DFT (r2SCAN) predicts that MgMo₃Te₄ (No. 2) has a total magnetic moment per atom of 0.00 μB/atom. r2SCAN+rVV10 gives NH₄Cd₂F₅ (No. 59) a volume per atom of 10.1 Å³ per atom. r2SCAN+rVV10 gives W₅O₁₂F₆(1-10) (No. 1) a γ_surf of 1.06 J m-2. DFT (r2SCAN) gives the neutral O vacancy in CuMoO₄-III a ΔM_tot per vacancy of 0.76 μB. DFT (r2SCAN) gives Ba₂Ta₇O₈NS (No. 129) a total magnetic moment per atom of 0.00 μB/atom. DFT (r2SCAN) gives Fe₂PtAl₂ (No. 139) a formation enthalpy of -0.55 eV per atom. DFT (r2SCAN) gives Sr₃Be₂ZnSi₃(001) (No. 63) a γ_surf of 1.12 J m-2. DFT (r2SCAN) predicts that the (001) surface of NaIr2Si2 (I4/mmm) (slab: large) has a CO adsorption energy using the regularized-restored SCAN (r²SCAN) functional of -0.28 eV. DFT (r2SCAN) predicts that Cr₂WO₆(10-11) (No. 162) has a γ_surf of 1.60 J m-2. hybrid DFT (HSE06) predicts that Cu₈SiS₆ (No. 31) has a formation enthalpy of -0.41 eV per atom. DFT (r2SCAN) gives Ba₂Zr₆N₉ (No. 2) an elastic shear modulus of 74 GPa and a Young's modulus E of 190 GPa. DFT (r2SCAN) gives monoclinic Nb₁₂WO₃₃ a total magnetic moment per atom of 0.00 μB/atom.